PBEsol run on Ag3GaBi3S8 (R-3m), neutral Ag on the S site (6-fold site), 30-atom cell finished: density of states within about 0.4 eV of the Fermi energy = 0.228 states/eV per atom
PBEsol run on CaZn3Al (I4mm) finished: density of states within about 0.4 eV of the Fermi energy = 0.417 states/eV per atom
r2SCAN+rVV10 run on Ti2NbMoSe8 (Cm) (remark: doubtful: the cells may be in different spin or electronic states, so their differences needn't come from the stated change) finished: density of states within about 0.4 eV of the Fermi energy = 0.458 states/eV per atom, maximum site-projected spin moment = 0.454 μ_B
HSEsol run on A15 Nb3Pt finished: density of states within about 0.4 eV of the Fermi energy = 0.877 states/eV per atom
BEEF-vdW run on LaNb2Fe9 (C2/m), Ta substituting for Nb, 1 in 6 finished: density of states within about 0.4 eV of the Fermi energy = 1.105 states/eV per atom, spin polarization around the Fermi energy = -18.27 %, total spin magnetic moment of the cell = 42.98 μ_B, maximum site-projected spin moment = 2.206 μ_B
HSE06 run on Au3Cu (Pmmn) finished: density of states within about 0.4 eV of the Fermi energy = 0.237 states/eV per atom
r²SCAN run on Ir4Si5 (P2_1/m), Cd on the Ir site (next to 3 Ir and 7 Si), 1 in 16 finished: density of states within about 0.4 eV of the Fermi energy = 0.154 states/eV per atom
HSEsol run on Ga3Al3N4As2 (P3m1), neutral vacant N site (site 4 of 4), 36-atom cell finished: density of states within about 0.4 eV of the Fermi energy = 0.149 states/eV per atom
r²SCAN run on CaCuBN (P4/nmm), neutral vacant Cu site, 32-atom cell finished: density of states within about 0.4 eV of the Fermi energy = 0.270 states/eV per atom
HSE06 run on Hf3Zr2C3N2 (P1), neutral Hf on the Zr site (site 1 of 2), 30-atom cell finished: density of states within about 0.4 eV of the Fermi energy = 0.182 states/eV per atom
r2SCAN+rVV10 run on NbNi2Te2Se (P-1), neutral Ni on the Se site, 36-atom cell finished: density of states within about 0.4 eV of the Fermi energy = 0.626 states/eV per atom
PBEsol run on Ca8PdAu5 (I-4), neutral vacant Au site (site 1 of 2), 28-atom cell finished: density of states within about 0.4 eV of the Fermi energy = 0.548 states/eV per atom
vdW-DF3-opt2 run on Au5Sb3 (Pmm2) (remark: doubtful) finished: density of states within about 0.4 eV of the Fermi energy = 0.344 states/eV per atom
PBEsol run on Nb4VC2N3 (P3m1), Fe on the vanadium site, 1 in 4 finished: density of states within about 0.4 eV of the Fermi energy = 0.395 states/eV per atom
r²SCAN run on A15 Nb3Sn, Pt on the Nb site, 1 in 24 finished: density of states within about 0.4 eV of the Fermi energy = 0.904 states/eV per atom
HISS run on IrAl3 (P6_3/mmc), Co on the Ir site, 25% Co finished: density of states within about 0.4 eV of the Fermi energy = 0.148 states/eV per atom
LDA run on Pt3Si (Pnma) finished: density of states within about 0.4 eV of the Fermi energy = 0.327 states/eV per atom
LDA run on TaIrCu3Ni (R3m) finished: density of states within about 0.4 eV of the Fermi energy = 0.605 states/eV per atom
HSE06 run on Ti3NbGe8 (C222), Hf on the Nb site, 1 in 4 finished: density of states within about 0.4 eV of the Fermi energy = 0.234 states/eV per atom
PBEsol run on Cu3Si (Pmmn), neutral vacant Cu site (site 2 of 2), 32-atom cell finished: density of states within about 0.4 eV of the Fermi energy = 0.279 states/eV per atom
PBEsol run on La2BiS (R-3m), Se substituting for S, 14.3% Se finished: density of states within about 0.4 eV of the Fermi energy = 0.468 states/eV per atom
PBEsol run on rock-salt LuSe (Fm-3m) finished: density of states within about 0.4 eV of the Fermi energy = 0.428 states/eV per atom
HSE06 run on CaPt3P (I4mm) finished: density of states within about 0.4 eV of the Fermi energy = 0.420 states/eV per atom
AM05 run on Si4CGe3 (Pmm2), P on the Si site (site 8 of 8), 12.5% P finished: density of states within about 0.4 eV of the Fermi energy = 0.122 states/eV per atom